crystal; method; remark; log10 of the forward rate constant in s⁻¹ at 200 °C; log10 of the forward rate constant in s⁻¹ at 300 °C; log10 of the forward rate constant in s⁻¹ at 400 °C; log10 of the backward rate constant in site⁻¹ s⁻¹ at 300 °C and unit coverages; log10 of the fraction of gas-phase collisions with the surface that lead to reaction at 300 °C
loss of one H atom from adsorbed HCN to the Al/Ir-terminated IrAl(110) surface, leaving CN* and H*; harmonic transition-state theory on optB88-vdW//rev-vdW-DF2; the same calculation in rev-vdW-DF2 missed its lab check on barriers; 5.8; 7.2; 8.1; 0.8; -0.6